Cs2FBr [P4/mbm] by SevenNet-0 (machine-learned potential) → lowest zone-centre optic mode frequency (negative when imaginary) 24.49 1/cm
half-Heusler HfNiSi by LAK → lowest zone-centre optic mode frequency (negative when imaginary) 240.1 1/cm
ZrSi5C5Sn [P3m1, trigonal] by MACE-MPA-0 (machine-learned potential) → lowest zone-centre optic mode frequency (negative when imaginary) 36.72 1/cm
zinc-blende ZnO, -3% biaxial strain in the (110) plane by LDA → lowest zone-centre optic mode frequency (negative when imaginary) 428.0 1/cm
Ni8CN [Fm-3m] by MACE-MPA-0 (machine-learned potential) → lowest zone-centre optic mode frequency (negative when imaginary) 54.38 1/cm
calcite-type AlBO3 [R-3c], +3% biaxial strain in the (0001) plane, other dimensions held by PBEsol → lowest zone-centre optic mode frequency (negative when imaginary) 295.1 1/cm, one-third of the trace of the high-frequency dielectric tensor 3.296, long-wavelength index of refraction (isotropic average) 1.815, linear birefringence (e-ray index minus o-ray index) -0.104
In4P3Sb [P3m1] by PET-OMat-S (machine-learned potential) → lowest zone-centre optic mode frequency (negative when imaginary) 31.76 1/cm
CuAl [P-6m2, hexagonal] by EAM (force field) (remark: doubtful: it relaxed to a cell whose proportions differ from the given one's by over 8%) → lowest zone-centre optic mode frequency (negative when imaginary) 115.3 1/cm
epsilon-indium monoselenide by PBE+D3(BJ) → lowest zone-centre optic mode frequency (negative when imaginary) 14.88 1/cm
Li2SrGa2 [I4/mmm, tetragonal] by PBEsol → lowest zone-centre optic mode frequency (negative when imaginary) 74.10 1/cm
Cd4SnSe4Te [R3m] by PET-OMat-S (machine-learned potential) → lowest zone-centre optic mode frequency (negative when imaginary) -30.16 1/cm
Hf3TiSi4 [Cmmm, orthorhombic] by MACE-MPA-0 (machine-learned potential) → lowest zone-centre optic mode frequency (negative when imaginary) 75.88 1/cm
MoCoNiSi6 [I4mm, tetragonal] by MACE-MPA-0 (machine-learned potential) → lowest zone-centre optic mode frequency (negative when imaginary) 107.2 1/cm
Ca6SnGeO2 [P4/mmm, tetragonal] by LDA → lowest zone-centre optic mode frequency (negative when imaginary) 54.15 1/cm
Mg2Zn2S3Se [P3m1, trigonal] by PBEsol → lowest zone-centre optic mode frequency (negative when imaginary) 39.04 1/cm
Ba2TiRuO6 [P4/mmm, tetragonal] by PBE → lowest zone-centre optic mode frequency (negative when imaginary) -141.7 1/cm